Simulation summary

GGA-PBEsol predicts that a Zn substitutional on Ge (4-fold site) in Ge2IrTi2 (C2/m, #12) (1 out of 12) has a substitution energy E_sub of 0.6 eV.